Calculated properties

At the r2SCAN level, a (110)-oriented surface of half-Heusler TiIrAs (8.3 Å film) shows an electron affinity (EA) of 4.19 eV.

At the HSE06 level, the (101) surface of HgGa2Po4 (I-42m) (11.0 Å film) shows an electron affinity (EA) of 4.05 eV.

At the r2SCAN level, the (100) surface of Li2AcBS4 (I-42m) (12.6 Å film) shows an electron affinity (EA) of 3.82 eV.

At the HSE12s level, a freestanding sheet of LiO2Cl (#138) (1 layer) shows an electron affinity (EA) of 0.69 eV.

At the r2SCAN level, a (010)-oriented surface of AgCd2GaSe4 (#8) (6.3 Å film) shows an electron affinity (EA) of 3.96 eV.

According to rSCAN, a (110)-oriented surface of chalcopyrite CuGaSe2 (7.9 Å film) has an electron affinity (EA) of 3.99 eV. Measurements on CuGaSe2 (I-42d) find an electron affinity of 4 eV.

At the r2SCAN level, a (11-20)-oriented surface of GaAl3As2Sb2 (#156) (8.3 Å film) shows an electron affinity (EA) of 3.72 eV.

At the LDA level, the (010) surface of In2GaSb3 (Imm2) (20.3 Å film) shows an electron affinity (EA) of 4.39 eV.